Computed values

| crystal | space group | case | method | remark | result |
|---|---|---|---|---|---|
| Ir(111) with one fcc-bound O atom per four top-layer Ir atoms (2×2 periodicity) | - | C atom (bonded to 3 H and Pt; 4.3 Å above the adsorbate-free surface's top heavy atom; one of 2 alike) of intact adsorbed Pt(MeCp)Me3, coverage 0.98 per nm² | RPBE ΔSCF on r2SCAN+rVV10 geometries | its lab check passed, but had no case like this; a charge-transfer final state, so the main line may lie higher | carbon 1s electron binding energy below the Fermi level after calibration against a single experimental peak 284.06 eV |
| gas-phase electron-impact dissociative ionization RuH2(PF3)4 + e⁻ → PF3⁺ + RuH2(PF3)3 + 2e⁻ | - | - | PBE0-D3(BJ)//ωB97X-D3(BJ) | not checked against measurements | thermochemical onset at 0 K 13.14 eV |
| a-InGaZnO (In:Ga:Zn = 1:4:1) | - | O atom (bonded to 3 Ga; 2.90 Å from the defect) at an O vacancy holding one H (charge +1; as H on metal; the missing O was bonded to 3 Ga; nearest metals Ga at 1.8 Å, Ga at 2.0 Å, Ga at 2.1 Å, Ga at 2.8 Å and Ga at 3.4 Å) | r2SCAN meta-GGA | such values missed their lab check; a learned potential made the glass | C_Q (e²qQ/h) of ¹⁷O 6.12 MHz; asymmetry parameter η of the electric field gradient tensor 0.21 |
| a-GaZnO (Ga:Zn = 1:1) | - | Zn atom (bonded to 4 O; 3.47 Å from the defect) at an O vacancy holding one H (charge -1; as H on metal; the missing O was bonded to 2 Ga and 2 Zn; nearest metals Zn at 1.9 Å, Ga at 2.1 Å, Ga at 2.1 Å, Zn at 2.2 Å and Zn at 3.2 Å) | LAK on r2SCAN geometries | such values missed their lab check; a learned potential made the glass; metals trap two of the electrons, and in HSE06 such forms are almost never as stable as charge +1 | C_Q(⁶⁷Zn) -12.4 MHz |
| amorphous InGaZnO4 | - | Ga atom (neighbours O at 1.82, 1.84, 1.85 and 1.90 Å; nearest metal Ga at 3.01 Å; 3.55 Å from the defect) at interstitial H (charge +1; as a hydroxyl; nearest metals Ga at 2.4 Å, In at 2.6 Å, Ga at 2.8 Å, Ga at 2.9 Å and Zn at 3.0 Å) | LAK on r2SCAN geometries | such values missed their lab check; a learned potential made the glass; includes a lasting rearrangement of the glass | nuclear quadrupole coupling constant C_Q of ⁷¹Ga 25.3 MHz; asymmetry parameter η of the electric field gradient tensor 0.31 |
| TiN | No. 225 | free-standing 3.06 nm thick (111) film, 25 atomic layers, both faces Ti-terminated | r2SCAN meta-GGA | magnetic here, unlike the bulk, perhaps spuriously | DOS at EF 0.419 states/(eV atom) |
| an adlayer of atomic O on Si-terminated TaSi2(10-12) | - | 1.53 nm² cell | rev-vdW-DF2 | not checked against measurements; the surface itself rearranges | E_form per adsorbate (mean, 13.8 nm⁻², O2(g) reference) -3.82 eV; E_form per adsorbate (mean, 15.7 nm⁻², O2(g) reference) -3.77 eV |
| gas-phase reaction Al(vinyl)3 → Al(vinyl)2 + vinyl | - | - | r2SCAN-D4//PBE0-D3(BJ) | not checked against measurements | enthalpy of bond dissociation at 298 K 357.0 kJ/mol |
| porous organosilicate glass (SiCOH) with two methyl groups to three Si (modelled as Si27C18O45H54) | - | one NH3 molecule, at one cell's bottleneck, centred 1.75 Å from the nearest atom of the undisturbed glass, closest contact H to H 2.25 Å | rev-vdW-DF2 on r2SCAN+rVV10 geometries | not checked against measurements; the glass is a bond-switching model; one of the path's saddles is unconfirmed, so the barrier may be too low | permeation activation energy EP (maximum along the most favorable pathway through the glass, measured from the free gas) -0.11 eV; diffusion barrier (highest point on the lowest-barrier path through the glass, relative to the lowest-energy site) 0.22 eV |
| electron-induced heterolytic cleavage GaHBr2 → GaHBr⁺ + Br⁻ in the gas phase | - | - | CCSD(T)//ωB97X-D3(BJ) | not checked against measurements | thermochemical onset at 0 K 7.86 eV |
| Mo(NH3)Br4* rearrangement to Mo(HBr)(NH2)Br3* over Mo/N-terminated β-Mo2N(001) | - | - | rev-vdW-DF2 | this method missed its lab check | reaction barrier measured from the adsorbed reactant 1.42 eV |
| L12 TiRh3 | - | averaged over orientations, single crystal with fully diffuse surfaces | r2SCAN+SOC + a Boltzmann size-effect model | not checked against measurements; its bulk resistivity comes from a calculation that missed its lab check | film resistivity ρ at t = 5 nm, T = 295 K 19.7 μΩ·cm; film resistivity ρ at t = 10 nm, T = 295 K 16.0 μΩ·cm; film resistivity ρ at t = 20 nm, T = 295 K 14.1 μΩ·cm; film resistivity ρ at t = 50 nm, T = 295 K 13.0 μΩ·cm |
| monoclinic (P21/c) Hf0.5Zr0.5O2 with Si on 6.25% of the cation sites and uncompensated vacancies on 3.12% of the O sites | - | stress-free, one quasi-random Hf15Zr15Si2O62 cell | r2SCAN meta-GGA | not checked against measurements | pseudocubic lattice parameter, shortest axis 5.124 Å; middle pseudocubic lattice parameter 5.126 Å; max(apc, bpc, cpc) 5.349 Å |
| amorphous Al2O3 with 7.2 OH per nm² | - | surface O atom (bonded to H and Al, and to Sn of the adsorbate; 0.2 Å below the adsorbate-free surface's top heavy atom) beside intact adsorbed SnCl4, coverage 0.90 per nm² | r2SCAN on r2SCAN+rVV10 geometries | one small patch, and a learned potential made the glass; the surface is metastable, as it has a lower form | O Bader charge (ground state) -1.41 e; QTAIM charge of O in the presence of the core hole, including the hole's charge -0.89 e |
| RuHCl(CO)3 adsorbed on the Al-terminated RuAl(100) surface | - | - | r2SCAN+rVV10//rev-vdW-DF2 | the same calculation in rev-vdW-DF2 missed its lab check; some starts fell apart, so it may be short-lived | formation energy relative to Ru(s), CH4(g), H2O(g), HCl(g) and H2(g) 3.34 eV |
| gaseous Si(OMe)2(OiPr) | - | name: isopropoxodimethoxosilicon | ωB97M-V//ωB97X-D3(BJ) | - | Si 3p contribution to the orbital from which the electron is removed in vertical ionisation 30 %; O 2p contribution to the orbital from which the electron is removed in vertical ionisation 29 %; Si 3s contribution to the orbital from which the electron is removed in vertical ionisation 27 %; share of the vertical-ionization hole orbital not accounted for by the isolated atoms' occupied shells 6 %; √⟨r²⟩ of the orbital emptied upon vertical ionization 1.7 Å |
| c-In2O3 | - | Ag in an interstitial position (Ag_i), with the pure elements as reservoirs | rev-vdW-DF2 with HSE06 band edges | a lower state may be missing; not checked against measurements | defect formation energy E^f for a mid-gap Fermi level 2.26 eV; most stable charge state with the Fermi level at midgap 1 e |
| wurtzite AlN with 16.7% Zn and 16.7% Si on the cation sublattice | - | stress-free, one quasi-random Al32Zn8Si8N48 cell | DFT-LDA | the same calculation in r2SCAN+rVV10 missed its lab check | ε∞ perpendicular to c 4.76; optical dielectric constant along the c-axis 4.98 |
| substitutional W at the Si site 2.6 Å below the Si-terminated (011) surface of MnP-type RhSi | - | axes b < a < c | r2SCAN+rVV10 on rescaled rev-vdW-DF2 geometries | the same calculation in rev-vdW-DF2 missed its lab check on pure metals; a whole plane shifted sideways, so it may depend on the slab's size; reference state: a whole plane shifted sideways, so it may depend on the slab's size | E_segr from a like site at 4.2 Å depth to this site (negative if exothermic) -0.62 eV |
| a-InGaZnO (In:Ga:Zn = 1:3:6) | - | O atom (neighbours Ga at 1.89 Å (which has 4 O), Ga at 1.97 Å (3 O), Zn at 2.15 Å (5 O), Zn at 2.18 Å (4 O); 2.55 Å from the defect) at an O vacancy holding one H (charge -1; as H on metal; the missing O was bonded to 2 Ga and 1 Zn; nearest metals Ga at 1.8 Å, Zn at 2.0 Å, Ga at 2.4 Å, Zn at 2.5 Å and Zn at 3.1 Å) | LAK ΔSCF on r2SCAN geometries | not checked against measurements; a learned potential made the glass; it may ionize in a larger cell; metals trap two of the electrons, and in HSE06 such forms are almost never as stable as charge +1; without the cell's charged background, about 0.2 eV higher per unit of positive charge | ΔEB(O 1s) with respect to the pristine-film O average -0.02 eV |
| one Au atom on free-standing monolayer h-BN with a single B vacancy, at 4% biaxial tension | - | - | HSE06+rVV10 on r2SCAN+rVV10 geometries | not checked against measurements; assumes that the spin changes freely; leaving the opening costs more | permeation barrier across the sheet, referenced to the landing site 0.61 eV |
| clean NiSi(010) (Pnma setting, b the shortest axis) | - | surface Ni atom (bonded to 5 Si, and to Ta of the adsorbate; 0.2 Å below the adsorbate-free surface's top heavy atom) beside reacted TaCl5 (split into Cl3Ta (on Ni and Si) and 2 × Cl (on Si)), coverage 0.89 per nm² | RPBE ΔSCF on r2SCAN+rVV10 geometries | its lab check passed, but had no case like this; the thin slab distorts; the surface is metastable, as it has a lower form; its calibration, in a metal, may not carry over; other products may be lower | nickel 2p3/2 electron binding energy below the Fermi level after calibration against a single experimental peak 853.53 eV |
| W at the (10-13)[1-210] symmetric tilt grain boundary in hcp Ru | - | 1.5 solute atoms per nm² | DFT (PBEsol) | the same calculation in r2SCAN missed its lab check | minimum segregation energy over all sites, relative to the most stable bulk Ru site (negative if bound) -0.31 eV |
| gaseous Mo(CO)4(CNMe) | - | name: tetracarbonyl(methyl isocyanide)molybdenum | ωB97M-V without VV10//ωB97X-D3(BJ) | - | μ 7.32 D |
| a-GaZnO (Ga:Zn = 2:1) | - | Ga atom (with a share of the trapped electrons; neighbours O at 1.86, 1.91, 2.05 and 2.08 Å; nearest metal Zn at 2.35 Å; 1.82 Å from the defect) at an O vacancy (charge 0; the missing O was bonded to 1 Ga and 2 Zn; nearest metals Zn at 1.3 Å, Ga at 1.8 Å, Zn at 2.8 Å, Ga at 3.0 Å and Zn at 3.1 Å) | r2SCAN meta-GGA | a learned potential made the glass; includes a lasting rearrangement of the glass | number of s electrons gained within the atom's sphere on introducing the defect 0.08 |
| monoclinic Ga2O3 | - | Fe incorporated on the Ga sublattice (FeGa), octahedral Ga site, neutral, 5 unpaired electrons, 1e20 defects/cm³, averaged over directions | HSE06 (partly with r2SCAN force constants) + T-matrix and Boltzmann transport | the same calculation in r2SCAN missed its lab check; leaves out scattering by the defect's spin or reorientation; the change in the bonds probably reaches beyond the atoms calculated | lattice contribution to the thermal conductivity at 200 K 27.2 W/(m K); lattice contribution to the thermal conductivity at 400 K 11.6 W/(m K); lattice contribution to the thermal conductivity at 600 K 7.50 W/(m K) |
| gaseous TaF4(NHtBu)⁺ | - | doublet, cation of: (tert-butylamido)tetrafluorotantalum | ωB97X-D3(BJ) | the ion is at best metastable | maximum Hirshfeld net spin (α − β) at any one fluorine centre 0.03; Hirshfeld spin population on the tert-butylamido ligand 0.94 |
| bare Cu(111) | - | surface Cu atom (bonded to 9 Cu, and to Cl of the adsorbate; 0.1 Å above the adsorbate-free surface's top heavy atom) beside intact adsorbed SiMe3Cl, coverage 1.14 per nm² | RPBE ΔSCF on r2SCAN+rVV10 geometries | its lab check passed, but had no case like this | copper 2p3/2 electron binding energy below the Fermi level after calibration against a single experimental peak 932.55 eV; Cu 2p3/2 relative binding energy (substrate line set to zero) -0.27 eV |
| AlHMe2 adsorbed on Si0.5Ge0.5(100)-(2×1), with one H on each dimer atom | - | coverage 0.82 per nm², intact | HSE06-D3//r2SCAN+rVV10 | not checked against measurements; one random arrangement of the alloy; counts from the monomer, though the vapour can be largely dimers | ΔE_ads (negative means binding) -0.91 eV |
| a-InZnO (In:Zn = 1:2) | - | In atom (bonded to 6 O; 3.54 Å from the defect) at an O vacancy holding two H (charge +2; as one H on metal and a hydroxyl; the missing O was bonded to 2 In and 2 Zn; nearest metals Zn at 2.0 Å, In at 2.1 Å, In at 2.6 Å, Zn at 3.0 Å and Zn at 3.0 Å) | LAK on r2SCAN geometries | such values missed their lab check, which had only other elements; a learned potential made the glass | C_Q (e²qQ/h) of ¹¹⁵In 109 MHz |
| gas-phase reaction cyclo[CH2CHCHCH2CHCHCHCH] → cyclo[CHCHCHCHCHCHCHCH] + H2 | - | - | RPBE//PBE0-D3(BJ) | not checked against measurements | reaction enthalpy ΔrH at T = 298 K 69.3 kJ/mol |
| a 5-atom Sn cluster on α-cristobalite SiO2(101) with 4.9 single silanols per nm² | - | lowest form found, unreacted with the surface | rev-vdW-DF2 | the same calculation in r2SCAN+rVV10 missed its lab check | energy gain per atom on clustering of isolated adatoms (positive if clustering is favorable) 1.89 eV; single-atom removal energy, referenced to an isolated adatom on the surface 2.35 eV; E_frag (3 + 2 atoms, fragments adsorbed) 3.58 eV |